Simulation summary

According to transition-state theory on optB88-vdW//r2SCAN+rVV10, the reaction Hf(MeCp)2Me(OMe) → C14H19HfO* + H* (by C-H scission; Hf(MeCp)2Me(OMe) = methoxo(methyl)bis(methylcyclopentadienyl)hafnium) at a full inhibitor layer of butanethiol (bound by BuSH → C4H9S* + ½ H2; 6.1 per nm²), less one molecule per cell, on bare W(110) (1.48 nm² cell, gas at 10 Pa) (remark: not checked against measurements; an unconfirmed saddle; the reference layer relaxed to a lower form; with estimated vibrations) has an Arrhenius E_a of the reaction from the adsorbed state at 250 °C of 2.01 eV, a log10(k/s⁻¹) from the adsorbed state at 250 °C of -8.7, a decadic logarithm of the reverse reaction rate constant, k in s⁻¹, at 250 °C of 8.5 and a base-10 logarithm of the reactive sticking coefficient, 250 °C of -19.2.
According to optB88-vdW//r2SCAN+rVV10, the reaction [C8H17S]* + Ru(EtCp)2 → EtCp* + [C8H17S]Ru(EtCp) (Ru(EtCp)2 = bis(ethylcyclopentadienyl)ruthenium) at a full inhibitor layer of 1-octanethiol (bound by OctSH → C8H17S* + ½ H2; 5.6 per nm²), less one molecule per cell, on bare TiN(100) surface (1.78 nm² cell) (remark: not checked against measurements; from a constrained structure, not a true saddle; the reference layer relaxed to a lower form) has a transition-state energy referenced to the reactants at infinite separation of 7.35 eV and a reaction barrier from the adsorbed state of 8.14 eV.
According to transition-state theory on optB88-vdW//r2SCAN+rVV10, tricarbonyl(trimethylenemethane)ruthenium adsorbed on a full inhibitor layer of diethyl sulfide (bound by Et2S → C2H5S* + C2H5*; 2.5 per nm²) on bare Ru(0001) slab (1.57 nm² cell) (remark: not checked against measurements; with estimated vibrations) has an E_a(molecular desorption, 250 °C) in the Arrhenius rate law of 0.72 eV, a lg(k_des/s⁻¹), molecular desorption, T = 150 °C of 9.0, a lg(k_des/s⁻¹), molecular desorption, T = 250 °C of 10.6 and a lg(k_des/s⁻¹), molecular desorption, T = 350 °C of 11.7.
At the transition-state theory on rev-vdW-DF2//r2SCAN+rVV10 level, the reaction Mo(PhEt)2 → Mo(PhEt)* + PhEt (Mo(PhEt)2 = bis(ethylbenzene)molybdenum) on hydroxylated α-cristobalite SiO2(101) (4.9 single silanols/nm²) (1.63 nm² cell, gas at 10 Pa) (remark: this method missed its lab check on sticking probabilities; a lower path may exist; the adsorbed product is no minimum; the products lie above the transition state) shows a log₁₀ of the net reaction rate per surface site (s⁻¹) at 150 °C, side reactions ignored of -23.9, a log₁₀ of the net reaction rate per surface site (s⁻¹) at 250 °C, side reactions ignored of -18.6, a log₁₀ of the net reaction rate per surface site (s⁻¹) at 350 °C, side reactions ignored of -15.2 and a log₁₀ of the net reaction rate per surface site (s⁻¹) at 450 °C, side reactions ignored of -13.0.